With transition-state theory with Eckart tunneling on PBE0-D3(BJ)//ωB97X-D3(BJ), we obtain for the gas-phase reaction MoOF4 + Si(OH)(OSiH3)3 → MoO(OH)F3 + SiF(OSiH3)3 (second reactant: a molecular model of a lone silanol; surface modeled: silica) (remark: not checked against measurements) a log10 of the rate constant in cm³ molecule⁻¹ s⁻¹ (100 °C, high-pressure limit) of -20.0, a log10 of the rate constant in cm³ molecule⁻¹ s⁻¹ (200 °C, high-pressure limit) of -19.3, a log10 of the rate constant in cm³ molecule⁻¹ s⁻¹ (300 °C, high-pressure limit) of -18.8 and a log10 of the rate constant in cm³ molecule⁻¹ s⁻¹ (400 °C, high-pressure limit) of -18.5.
With rev-vdW-DF2, we obtain for the band of the Si-O stretch of O bonded to Ru and Si (mixed with the motion of the slab's own bonds; one mode per cell) at the reacting site after the step O-H* + RuCp2 → O-Ru(C5H5)* + CpH on α-cristobalite SiO2(101) with a single-silanol density of 4.9 nm⁻² (1.6 nm² cell) (remark: not checked against measurements; the product may have lower forms) an infrared intensity (per cell, field normal to the surface) of 220 km/mol.
With ωB97M-V//ωB97X-D3(BJ), we obtain for gaseous CCl3I (name: trichloroiodomethane) a change in the cation's energy on relaxing from the neutral's geometry (the cation is in loosely held pieces) of -0.52 eV and a change in the anion's energy on relaxing from the neutral's geometry of -1.10 eV.
With DFT (r2SCAN), we obtain for an O atom (bonded to 2 In and 1 Zn; to 1 In and 2 Zn without the defect; 3.42 Å from the defect) at interstitial H (charge -1; as a hydroxyl; nearest metals Zn at 2.6 Å, In at 2.6 Å, Zn at 3.0 Å, In at 3.0 Å and In at 3.2 Å) in a-InGaZnO (In:Ga:Zn = 5:1:3) (remark: not checked against measurements; a learned potential made the glass; it may ionize in a larger cell; metals trap two of the electrons, and in HSE06 such forms are almost never as stable as charge +1; includes a lasting rearrangement of the glass; without the cell's charged background, about 0.2 eV higher per unit of positive charge; with the core hole its sign may differ) an initial-state O 1s binding-energy shift (relative to its element's mean in the defect-free film) of -0.46 eV and an initial-state O 1s binding-energy shift (relative to the same atom without the defect) of -0.11 eV.
Calculations on the band of the Si-H stretch of SiH bonded to three Si (one mode per cell) at the reacting site before the step Si-H* + BCl3 → Si-BCl2* + HCl on Si(100)-(2×1), with one H on each dimer atom (1.2 nm² cell) with DFT (PBEsol) yield a harmonic wavenumber of 2095 cm-1.
With DFT (PBEsol), we obtain for a silver interstitial defect (Ag_{i}) in β-silicon nitride (P63/m) (in the lowest form on its migration path) (remark: the supercell may bias an open shell's anisotropy; not checked against measurements) a lowest principal value of the elastic dipole (positive if it expands the crystal) (charge 0) of 4.2 eV, a middle principal value of the elastic dipole (positive if it expands the crystal) (charge 0) of 7.9 eV and a highest principal value of the elastic dipole (positive if it expands the crystal) (charge 0) of 7.9 eV.
With HISS, we obtain for an O vacancy holding two H in amorphous In-Zn oxide (In:Zn = 1:2) (mean over sites) (remark: a learned potential made the glass; not checked against measurements) a transition level below conduction band (+2/0) of -0.41 eV and a transition level below conduction band (+2/0, after any downhill hop at each charge) of -0.39 eV.
Calculations on Hf0.5Zr0.5O2 in the polar orthorhombic Pca2_1 structure with Gd replacing 6.25% and Ce replacing 3.12% of the cations, charge-balanced by vacancies on 1.56% of the O sites (stress-free, one quasi-random Zr15Hf14Gd2CeO63 cell, single domain, axis 1 the long one and 3 along the polarization as counted from fluorite) with DFT (r2SCAN) (remark: not checked against measurements) yield a piezoelectric constant e33 of -1.27 C/m², a piezoelectric constant e31 of -1.49 C/m², a piezoelectric constant e32 of -1.58 C/m², a piezoelectric constant e15 of -0.19 C/m² and a piezoelectric constant e24 of 0.65 C/m².
With PBE0-D3(BJ), we obtain for gaseous RhBr (remark: spin-orbit coupling is treated only roughly) a dipole moment of 4.94 D, a HOMO energy of -6.59 eV, a computed HOMO-LUMO gap of 3.28 eV, a zero-point energy of 1.5 kJ/mol, a standard entropy at 298 K of 262 J/(mol K) and a harmonic wavenumber of the strongest infrared band of 258 cm-1.
With rev-vdW-DF2, we obtain for CH3CH2C adsorbed on Al/Sc-terminated Al3Sc(111) (remark: this method missed its lab check) a formation energy (against CH4(g) and H2(g)) of 2.53 eV.
Calculations on an O atom (bonded to 1 In and 3 Zn at 1.93 to 2.19 Å) in a-InGaZnO4 (low density, 4.75 g/cc) (defect-free, quenched sample 3) with HSE06 on r2SCAN geometries (remark: such values missed their lab check; a learned potential made the glass) yield a quadrupole coupling C_Q of ¹⁷O of -2.85 MHz.
With PBE0-D3(BJ) on r2SCAN+rVV10 geometries, we obtain for the reaction Si-H + H2 → Si-H + H2 of one molecule with one Si-H bond in hydrogenated amorphous SiCN with 39 atomic percent hydrogen (simulated as Si36N22C28H54) (lowest found in a search over such bonds) (remark: barely checked against measurements; the glass is a bond-switching model; probably about 0.2 eV too low, to judge by coupled cluster on molecules) a transition-state energy (relative to the free gas and the empty glass) of 1.69 eV.
With DFT (r2SCAN), we obtain for an In atom (neighbours O at 2.14, 2.15, 2.16, 2.18, 2.20 and 2.33 Å; nearest metal Zn at 3.13 Å; 5.2 Å from the defect) at an O vacancy (charge +1; the missing O was bonded to 2 In and 2 Zn; nearest metals In at 2.0 Å, Zn at 2.0 Å, In at 2.5 Å, Zn at 2.7 Å and Zn at 3.1 Å) in a-InGaZnO (In:Ga:Zn = 5:1:6) (remark: not checked against measurements; a learned potential made the glass; it may ionize in a larger cell; this method's Ga and In couplings were 30 to 70% too small in two measured radicals; the isotropic part lacks core polarization; this form is never the stable one in HSE06) an isotropic ¹¹⁵In hyperfine coupling of 278 MHz, a principal ¹¹⁵In hyperfine value (smallest in size) of 273 MHz, a principal ¹¹⁵In hyperfine value (middle in size) of 273 MHz and a principal ¹¹⁵In hyperfine value (largest in size) of 289 MHz.
With PBE0-D3(BJ)//ωB97X-D3(BJ), we obtain for the gas-phase dissociative ionization e⁻ + HfCpCl2 → HfCpCl⁺ + Cl + 2 e⁻ (remark: not checked against measurements) a thermochemical threshold energy at 0 K of 11.67 eV.
With harmonic transition-state theory on r2SCAN+rVV10//rev-vdW-DF2, we obtain for the bond-breaking step that turns adsorbed CH3O into adsorbed HCHO plus hydrogen adatom on Co/Si-terminated CoSi(100) (remark: the same calculation in rev-vdW-DF2 missed its lab check on barriers; the slab's lower magnetic state isn't used) a log10 of the backward rate constant in s⁻¹ (300 °C, per site at unit coverages) of 10.8.
With r2SCAN+rVV10, we obtain for isobutane adsorbed on hydroxylated α-Al2O3(0001), with 15.3 bridging OH per nm² (coverage 0.73 per nm², intact) a deformation energy of the surface of 0.00 eV, a deformation energy of the adsorbate of 0.01 eV, an interaction energy of the deformed adsorbate and surface of -0.38 eV and a nonlocal dispersion term of the adsorption energy of -0.26 eV.